amorphous Ga-Zn mixed oxide with a molar Ga-to-Zn ratio of 2:1, Ga atom (bonded to 4 O at 1.84 to 1.86 Å) (the higher in coupling of 2 such), undefected host, quenched structure no. 3 by r2SCAN with semicore states (remark: such values missed their lab check; a learned potential made the glass) -> quadrupole coupling C_Q of ⁷¹Ga 8.8 MHz
amorphous In-Ga mixed oxide with a molar In-to-Ga ratio of 1:5, Ga atom (bonded to 6 O at 1.88 to 2.24 Å), undefected host, quenched structure no. 8 by r2SCAN with semicore states (remark: such values missed their lab check; a learned potential made the glass) -> quadrupole coupling C_Q of ⁷¹Ga -24.3 MHz